First-principles data

| Crystal | Space group | Case | Functional | Result | observed |
|---|---|---|---|---|---|
| SnSiC2 | R3m | (11-20) surface, 8.3 Å film | DFT-PBEsol | ionization potential 4.8 eV | - |
| Ti3Co3Ge2Si | P3 | neutral Ge vacancy (next to 3 Co and 6 Ti), 27-atom cell | DFT-PBE | density of states within about 0.4 eV of the Fermi level 0.713 states/eV per atom | - |
| RuNi2Al3 | Cmmm | - | PET-OMat-S (machine-learned potential) | formation energy -0.7 eV/atom | - |
| zinc-blende CdS | F-43m | (110) surface, 12.6 Å film | DFT (LDA) | ionization potential 6.1 eV | CdS (phase not stated): ionisation energy = 6.7 eV (single crystal, (110) face, 1x1 surface) |